First-principles data

With rev-vdW-DF2//r2SCAN+rVV10, we obtain for tricarbonyl(2,3-dimethylbutadiene)ruthenium adsorbed on amorphous WO3 with 4.1 OH per nm² (a model of tungsten's native oxide) (1.46 nm² cell) (remark: not checked against measurements; one patch of a glass that a learned potential made) an adsorption energy for molecular (undissociated) adsorption, negative if favourable of -0.70 eV.
Calculations on aqueous complex formation ([Fe(H2O)6]^2+ + C3H3N2^- = [Fe(C3H4N2)(OH)(H2O)4]^+ + H2O) (ligand, in any protonation state: pyrazole) with r2SCAN-D4/SMD//B3LYP-D4 with 12 explicit outer waters (remark: the same calculation in ωB97M-V/SMD missed its lab check; the method's mean absolute error on like measurements is 1.9 log units) yield a common logarithm of the equilibrium binding constant at 25 °C of 10.2.
Calculations on Rh(PF3)3 adsorption on Si-terminated MnP-type RhSi(011), axes ordered b < a < c with RPBE//rev-vdW-DF2 (remark: the same calculation in rev-vdW-DF2 missed its lab check) yield a formation energy relative to Rh(s), HF(g), PH3(g) and H2(g) of -5.39 eV.
Calculations on an O atom (bonded to 3 In and 1 Ga; 2.47 Å from the defect) at interstitial H (charge +1; as a hydroxyl; nearest metals Ga at 2.3 Å, Zn at 2.4 Å, Zn at 2.6 Å, In at 2.8 Å and In at 2.8 Å) in amorphous InGaZnO4 with r2SCAN (remark: such values missed their lab check; a learned potential made the glass; includes a lasting rearrangement of the glass) yield a C_Q(¹⁷O) of 2.25 MHz and an asymmetry parameter η of the electric field gradient tensor of 0.46.
Calculations on rutile-phase TiO2 with 1 substitutional Zr on the Ti sublattice per 8-formula-unit supercell ((110) film at -2% biaxial strain, space group Imm2, the ideal rutile cell's axes a ≤ b) with r2SCAN+rVV10 (remark: not checked against measurements; for one orientation of the dopants; undoped rutile TiO2 comes out much too soft; includes local shifts around the defects) yield an average polar displacement of Ti along a of 0.018 Å, a site-averaged Ti polar displacement δb of 0.018 Å, a polar displacement parallel to c averaged over titanium sites of 0.000 Å and a point-charge polarization with formal ionic charges of 0.7 μC/cm².
With ωB97M-V/SMD//B3LYP-D4, we obtain for the first transition state for Si–N bond cleavage in Si(NH2)3-NHCH3 (SiCN cluster model) by HF in water (3 further explicit waters, etchant at 1 mol/L, associative path; at this point: Si-F forms) a Wiberg bond index of the Si–N bond to the leaving group of 0.49, an IAO charge on the central Si atom of 1.74 e, an IAO charge on the leaving N of -0.62 e and a Wiberg bond index of the forming Si–F bond of 0.17.
Calculations on the reaction O-H* + Zr(NMe2)4 → O-Zr(NMe2)3* + HNMe2 (Zr(NMe2)4 = tetrakis(dimethylamido)zirconium) at a full inhibitor layer of acetic acid (bound by AcOH + OH* → C2H3O2* + H2O; 4.5 per nm²), less one molecule per cell, on m-ZrO2(-111) hydroxylated with 4.5 bridging OH nm⁻² (10 Pa gas pressure, 1.33 nm² cell) with transition-state theory on optB88-vdW//r2SCAN+rVV10 (remark: not checked against measurements; an unconfirmed saddle; with estimated vibrations) yield a log10 of the site-normalised net rate (s⁻¹) at 150 °C, parallel reactions not considered of 4.2, a log10 of the site-normalised net rate (s⁻¹) at 250 °C, parallel reactions not considered of 4.1 and a log10 of the site-normalised net rate (s⁻¹) at 350 °C, parallel reactions not considered of 4.0.
Calculations on CH2NH adsorbed on the Al-terminated θ-CuAl2(001) surface with rev-vdW-DF2 (remark: this method missed its lab check on binding energies) yield an adsorption free energy in the harmonic approximation at 200 °C and 10 Pa of -1.17 eV, an adsorption free energy in the harmonic approximation at 300 °C and 10 Pa of -0.90 eV and an adsorption free energy in the harmonic approximation at 400 °C and 10 Pa of -0.63 eV.
With r2SCAN+SOC, we obtain for SrAu3Al2 (Pnma) (r2SCAN structure, axes b < c < a) a ballistic conductance per unit area across the (111) plane of 0.285 ×10¹⁵ S/m².
With HSE06 on r2SCAN+rVV10 geometries, we obtain for polar orthorhombic (space group No. 29) ZrO2 co-substituted with Gd (6.25% of cation sites) and Si (3.12% of cation sites) plus compensating O-site vacancies (1.56% of O sites) (zero external stress, single Zr29Gd2SiO63 SQS cell, concerted ferroelectric switching via tetragonal geometry) (remark: 4f levels left out) a theoretical band gap Eg (at the transition state) of 5.13 eV.
Calculations on Ta2Be (I4/mcm) with PBEsol + Boltzmann transport (remark: the same calculation in r2SCAN missed its lab check; the mean free path is too short for Boltzmann transport to be reliable) yield an electron-phonon resistivity at 295 K along [100] of 43.0 μΩ·cm, a phonon-limited electrical resistivity along c at 295 K of 24.8 μΩ·cm and a direction-averaged phonon-limited resistivity at 295 K of 34.5 μΩ·cm.
Calculations on an In atom (neighbours O at 2.09, 2.17, 2.18, 2.21, 2.34 and 2.54 Å; nearest metal Zn at 3.07 Å; 3.59 Å from the defect) at an O vacancy (charge +2; the missing O was bonded to 2 In and 2 Zn; nearest metals In at 2.4 Å, Zn at 2.7 Å, In at 2.8 Å, Zn at 3.2 Å and In at 3.6 Å) in amorphous multicomponent oxide with In, Ga and Zn cations in a mole ratio of 2:1:2 with HSE06 on r2SCAN geometries (remark: such values missed their lab check, which had only other elements; a learned potential made the glass; includes a lasting rearrangement of the glass) yield a ¹¹⁵In quadrupole coupling C_Q (eQV_zz/h) of 300 MHz and an asymmetry parameter η of the electric field gradient tensor of 0.71.
Calculations on the etch reaction BaF2(s) + HI(g) → BaFI(g) + HF(g) of BaF2 in its bulk form (Fm-3m) with rev-vdW-DF2//r2SCAN+rVV10 (remark: only r2SCAN+rVV10 has a lab check's verdict) yield a ΔE_overall per atom removed of 3.39 eV.
With B2GP-PLYP-D3(BJ)//ωB97X-D3(BJ), we obtain for the gas-phase dissociative electron attachment e⁻ + HfMeF3 → HfMeF2⁻ + F (remark: not checked against measurements) a thermodynamic threshold energy at 0 K of 6.19 eV.
With rev-vdW-DF2, we obtain for the band of the Si-O stretch of OH bonded to Si (mixed with the motion of the slab's own bonds; the higher in wavenumber of 2 such; one mode per cell) at the reacting site before the step O-H* + Si(nPr)Cl3 → O-Si(nPr)Cl2* + HCl on amorphous SiO2 surface model (OH coverage = 4.1 nm⁻²) (cell area 1.5 nm²) (remark: not checked against measurements; one small patch, and a learned potential made the glass) an IR intensity per cell with the field normal to the surface of 48 km/mol.
Calculations on the aqueous cleavage of the Sn-O bond of Sn(CH3)(OH)2-OSn(OH)2CH3 (a cluster model of a tin-oxo resist) by two HF (3 further explicit waters, etchant at 1 mol/L, its parts already together, a path on which the metal first binds the new group) with r2SCAN-D4/SMD//B3LYP-D4 (remark: this method missed its lab check; the metal has fewer neighbors than in many solids, so may react far more easily than its film; the metal may hold too few waters; ωB97M-V's barriers on metals are below measured ones; forms with a further bridge, which can be much lower, were left out) yield a Gibbs free energy of activation ΔG‡ at 25 °C for the greatest climb from the reactants or any previously reached minimum of 39.3 kJ/mol and a log10 of the Eyring rate constant per bond (s⁻¹) at 25 °C and 1 M preassociated etchant of 5.9.